Calculated properties

| Compound | Symmetry | Case | Method | Remark | Result |
|---|---|---|---|---|---|
| monoclinic HfO2 | P21/c | Ba on Hf's site next to S on O's site, charge +1, spin 1/2, on the O site with 3 Hf at a mean 2.08 Å, about C1 symmetry, nucleus: Hf with 7 O at 2.09 to 2.27 Å and 1 S at 2.54 Å, 2.54 Å from the atom with the most spin | DFT-HSE06 | this charge is never the stable one | net spin on the atom (in its Voronoi cell) 0.000 electrons; net d spin on the atom (in its PAW sphere) -0.001 electrons |
| 4H-silicon carbide | - | vanadium on the Si site paired with antisite C on the Si sublattice, 4H polytype, charge 0, spin 1/2, on the quasi-cubic site of Si and the quasi-cubic site of Si, about C1 symmetry, nucleus: Si with 4 C at 1.87 to 1.89 Å, 3.15 Å from the atom with the most spin | r2SCAN on HSE06 geometries | - | net spin on the atom (in its Voronoi cell) 0.010 electrons |